{"formula": "h-boron nitride", "sg": "P63/mmc, hexagonal", "case": "V_B–N_B complex, at the measured lattice, charge +2, C2v symmetry", "xc": "RPBE", "remark": "the defect's name may not fit its relaxed structure", "average N–N separation (2 neighbors) for one of the two defect N atoms [Å]": 1.349, "d(N–N), 2nd shortest at the defect [Å]": 1.343}
{"formula": "Co substituting for Sc at the Σ3 (112)[1-10] symmetric tilt grain boundary in L12 Al3Sc", "case": "1.22 solute atoms per nm²", "xc": "DFT-r2SCAN", "remark": "the functionals differ on the solute's moment", "magnetic moment of the Co solute [μB]": 0.45}
{"formula": "the aqueous equilibrium [TaO(OH)3(H2O)2] + C6H9N3O2 ⇌ [TaO(C6H8N3O2)(OH)2] + 3 H2O", "case": "ligand, in any protonation state: L-histidinate", "xc": "r²SCAN-D4/SMD//B3LYP-D4 with no outer waters", "remark": "not checked against measurements, and ωB97M-V/SMD's mean absolute error on binding constants is 9.3 log units", "decadic logarithm of Keq at 25 °C": 7.8}
{"formula": "nitrogen-doped polar orthorhombic ZrO2 (space group Pca2_1), N on 3.12% of anion sites, compensating V_O on 1.56% of O sites", "case": "clamped to the polar phase's (111) plane at -2% biaxial strain, in its own lowest orientation, Zr32O61N2 cell", "xc": "DFT-r2SCAN", "remark": "not checked against measurements", "smallest pseudocubic lattice constant [Å]": 5.052, "pseudocubic lattice parameter bpc, with apc ≤ bpc ≤ cpc [Å]": 5.084, "longest pseudocubic lattice parameter [Å]": 5.235}
{"formula": "α-quartz silicon dioxide", "sg": "P3221, trigonal", "case": "Sn_Si–Ge_Si complex, charge -1, spin 1/2, about C1 symmetry, nucleus: O with 1 Si at 1.59 Å and 1 Sn at 2.02 Å, 2.02 Å from the atom with the most spin", "xc": "r²SCAN on HSE06 geometries", "remark": "a lower, rearranged state exists", "site spin magnetisation (Voronoi-cell integration) [electrons]": 0.157}
{"formula": "unsaturated As bond with As, Ga and In back-bonds, one each, near the interface of Al2O3 on As-terminated In0.5Ga0.5As(001)", "case": "1.4 Å into the In0.5Ga0.5As from interface 2, the lower As-terminated (001) face of In0.5Ga0.5As against Al2O3, total charge 0, reaction: among the atoms of As-H + HCl, a step that breaks As-H, As-H and Ga-As and forms As-As and H-H", "xc": "DFT-r2SCAN", "remark": "one path at one site in one model; a more direct path may be much lower; only H's modes are counted, with one too many at the saddle; not checked against measurements", "ΔE_ZPE‡ (forward, H) [eV]": -0.074, "ΔZPE of the forward barrier for D [eV]": -0.053, "ZPVE correction to the reverse reaction barrier with H [eV]": -0.033, "zero-point shift of the backward barrier, ²H [eV]": -0.024, "change in reaction energy due to zero-point energy, for hydrogen [eV]": -0.041, "ZPE correction to the reaction energy (D) [eV]": -0.029}
{"formula": "Y-for-Hf substitution in amorphous HfO2 and amorphous SiO2 sandwiched between TiN(001) electrodes with 1.7 extra O per nm²", "case": "2.6 Å from the electrode's outer plane at interface 1 (with the amorphous HfO2), at a site bonded to 1 N + 6 O, 8.6×10¹³ per cm²", "xc": "DFT-r2SCAN", "remark": "one site in one model; includes a wider rearrangement of the stack; not checked against measurements", "defect formation energy with EF at the electrode Fermi level, relative to bulk hcp Y and hcp Hf [eV]": -0.38}
{"formula": "hafnon (hafnium orthosilicate)", "case": "Si_Hf–F_O complex, charge 0, spin 1/2, about C1 symmetry, nucleus: O with 2 Si at 1.66 to 1.70 Å and 1 Hf at 2.30 Å, 1.7 Å from the atom with the most spin", "xc": "PBEsol on HSE06 geometries", "isotropic ¹⁷O HFCC [MHz]": -55.4, "uniaxial hyperfine constant b of the oxygen-17 nucleus (A∥ = a + 2b) [MHz]": -7.10, "nuclear quadrupole coupling constant of ¹⁷O [MHz]": -4.65, "site spin magnetisation (Voronoi-cell integration) [electrons]": 0.044}
{"formula": "amorphous indium zinc oxide with an atomic In:Zn ratio of 1:2", "case": "O atom (neighbours Zn at 1.85 Å (which has 3 O), Zn at 1.97 Å (4 O), In at 2.11 Å (5 O), In at 2.46 Å (6 O)), defect-free, quenched sample 7, rearranged to a lower form, 1 eV broadening, energy scale calibrated to ZnO's measured peak", "xc": "LAK with a full core hole on r²SCAN geometries", "remark": "not checked against measurements; a learned potential made the glass", "O K-edge absorption intensity at the top of peak 1 of 3 (as a cross section) [Mb]": 0.75, "O K-edge XAS intensity at the top of peak 2 of 3 (as a cross section) [Mb]": 0.87, "O K-edge XANES peak cross-section (peak 3 of 3) [Mb]": 0.38}
{"formula": "gas-phase oxidative addition IrCp + CH4 → IrH(CH3)Cp", "xc": "PW6B95-D3(BJ)//ωB97X-D3(BJ)", "remark": "the same calculation in ωB97M-V missed its lab check on activation energies; DFT didn't confirm the whole path; strong spin-orbit coupling is left out", "ΔHTS (298 K, singlet, step 2 of 2, vs. separated reactants) [kJ mol⁻¹]": -43.5}
{"formula": "clean Al(100) + 9.4 F/nm²", "case": "recoil ejection of AlF from the surface, kick along the outward normal to the group AlF as a whole, which has 4 Al-F bonds to the surface and whose Al lies 2.09 Å below the highest atom, 1.27 nm² cell at 0 K", "xc": "PBEsol on r²SCAN geometries", "remark": "the same calculation in r2SCAN missed its lab check on differences between elements' cohesive energies", "energy to remove a neutral AlF fragment to infinity without any relaxation [eV]": 6.77}
{"formula": "gas-phase reaction SiHCl2OH + H2O → SiCl2(OH)2 + H2", "xc": "PW6B95-D3(BJ)//ωB97X-D3(BJ)", "enthalpy change of the reaction at 298 K [kJ mol⁻¹]": -98.5}
{"formula": "the reaction SiH2Cl2* → SiHCl2* + H* on Si-terminated tetragonal WSi2(112) precovered with 12.9 O per nm²", "case": "1.24 nm² cell", "xc": "harmonic transition-state theory on RPBE//rev-vdW-DF2", "remark": "the surface itself rearranges; the barrier may be too high, as the path starts above the reactants' lowest state; the layer rearranges into a higher form than its reference, and a lower one may exist; may include a further rebuilding of the surface; the reactant is unbound in this method, so this means little", "log10 of the forward rate constant in s⁻¹ at 200 °C": -10.7, "log10 of the forward rate constant in s⁻¹ at 300 °C": -6.8, "log10 of the forward rate constant in s⁻¹ at 400 °C": -4.0}
{"formula": "third intermediate in the aqueous cleavage of the Si-O bond of Si(OSiH3)2F-OSiH3 (a cluster model of SiO2) by acid hydrolysis with H3O⁺", "case": "3 further explicit waters, etchant at 1 mol/L, associative path; at this point: adduct", "xc": "B3LYP-D4/C-PCM", "Si(central)–O(leaving) bond length [Å]": 1.972}
{"formula": "amorphous In-Ga-Zn oxide (In:Ga:Zn = 10:1:1)", "case": "O atom (neighbours In at 2.13 Å (which has 6 O), In at 2.16 Å (6 O), In at 2.28 Å (6 O), In at 2.30 Å (6 O)), defect-free, quenched sample 6, 1 eV broadening, energy scale calibrated to ZnO's measured peak", "xc": "LAK with a full core hole on r²SCAN geometries", "remark": "not checked against measurements; a learned potential made the glass", "O K-edge absorption intensity at the top of peak 1 of 3 (as a cross section) [Mb]": 1.00, "O K-edge XAS intensity at the top of peak 2 of 3 (as a cross section) [Mb]": 0.69, "O K-edge XANES peak cross-section (peak 3 of 3) [Mb]": 0.72}
{"formula": "bare tetragonal SrTiO3(001), SrO-ended", "case": "ordered monolayer of the sulfonic acid C8H18O3S (R-SO3H → RSO3* + H*, R = octyl, H* on a surface anion), 4.95 molecules per nm², 3 per cell", "xc": "rev-vdW-DF2", "remark": "this kind of calculation missed its lab check; such tilts were far too large", "average tail tilt angle from the surface normal [°]": 30}
{"formula": "amorphous Ga-Zn oxide (Ga:Zn = 2:1)", "case": "Zn atom (bonded to 4 O; 3.36 Å from the defect) at an O vacancy (charge 0; the missing O was bonded to 3 Ga; nearest metals Ga at 1.5 Å, Ga at 1.9 Å, Ga at 2.2 Å, Ga at 3.1 Å and Zn at 3.4 Å)", "xc": "HSE06 on r²SCAN geometries", "remark": "such values missed their lab check; a learned potential made the glass; includes a lasting rearrangement of the glass", "C_Q(⁶⁷Zn) [MHz]": 21.8}
{"formula": "the aqueous cleavage of the Mo-O bond of MoO2(OH)-OMoO2OH (a cluster model of MoO3) by OH⁻", "case": "6 further explicit waters, etchant at 1 mol/L, hydrolysis", "xc": "r²SCAN-D4/SMD//B3LYP-D4", "remark": "this method missed its lab check; the metal has fewer neighbors than in many solids, so may react far more easily than its film; the metal may hold too few waters; ωB97M-V's barriers on metals are below measured ones; forms with a further bridge, which can be much lower, were left out", "free energy of activation ΔG_act (25 °C, max. rise from reactants or any prior minimum) [kJ mol⁻¹]": 27.7, "log10 of the pseudo-first-order Eyring rate constant per bond in s⁻¹ at 25 °C and 1 mol/L etchant": 7.9}
{"formula": "orthorhombic disilicon dinitride oxide (Si2N2O)", "sg": "Cmc21, orthorhombic", "case": "point defect Bi_Si, net spin 1 μB at charge -2 and 0 μB at charge -3, in a metastable form at charge -2", "xc": "DD-r²SCAN", "remark": "it has rearranged away from the named sites; one charge is never the lowest (negative U); the same atoms are lower as another defect", "total mass-weighted distortion ΔQ (-2/-3) [amu^½ Å]": 17.00, "maximum atomic displacement between charge states -2 and -3 [Å]": 1.06}
{"formula": "zinc-blende-type AlN alloyed with Sr and Sn at cation fractions of 12.5% and 12.5%, respectively", "case": "stress-free, one quasi-random Al36Sr6Sn6N48 cell", "xc": "r²SCAN+rVV10", "remark": "not checked against measurements", "lattice parameter a [Å]": 4.574}
{"formula": "HiPr-amd adsorbed on Al/Cu-terminated η2-CuAl(001) (axes b < c < a)", "case": "HiPr-amd: N,N'-diisopropylacetamidine", "xc": "rev-vdW-DF2", "remark": "this method missed its lab check on binding energies", "harmonic Gibbs free energy of adsorption at 10 Pa and 200 °C [eV]": -0.36, "harmonic Gibbs free energy of adsorption at 10 Pa and 300 °C [eV]": -0.03, "harmonic Gibbs free energy of adsorption at 10 Pa and 400 °C [eV]": 0.30}
{"formula": "amorphous gallium zinc oxide with an atomic Ga:Zn ratio of 1:2", "case": "O atom (neighbours Ga at 1.88 Å (which has 4 O), Zn at 1.97 Å (4 O), Zn at 2.02 Å (4 O), Zn at 2.42 Å (5 O)), defect-free, quenched sample 7", "xc": "LAK ΔSCF on r²SCAN geometries", "remark": "not checked against measurements; a learned potential made the glass", "ΔEB(O 1s) with respect to the pristine-film O average [eV]": -0.25}
{"formula": "fluorinated monoclinic HfO2(-111) surface (18.3 F/nm²)", "case": "surface Hf atom (bonded to 3 O and 4 F, and to F of the adsorbate; 2.2 Å below the adsorbate-free surface's top heavy atom) beside intact adsorbed SiF4, coverage 0.76 per nm²", "xc": "PBEsol ΔSCF on r²SCAN+rVV10 geometries", "remark": "its lab check passed, but had no case like this; the surface is metastable, as it has a lower form; its calibration, in a metal, may not carry over; less sure for a transition metal in a compound", "Hf 4f7/2 binding energy (referenced to the vacuum level of the adsorbate-free surface, calibrated to one measured line) [eV]": 24.35}
{"formula": "Re adatom on a free-standing 1H-WSe2 monolayer with two neighbouring V_Se2 column vacancies, top and bottom Se missing in each", "xc": "HSE06+rVV10 on r²SCAN+rVV10 geometries", "remark": "the same calculation in r2SCAN+rVV10 missed its lab check; at its deepest site the atom has taken the place of one W, which it pushed off", "adsorption energy at the most stable site, relative to the isolated atom (positive = bound) [eV]": 5.71, "energy of the most strongly bound site measured from the adatom state on the pristine sheet [eV]": -5.16}